{"compound": "Sb2Se2ICl", "space_group": "C2/m", "method": "LDA", "energy of mixing from SbSeCl and SbSeI in the R-3m structure [meV/atom]": 0.229}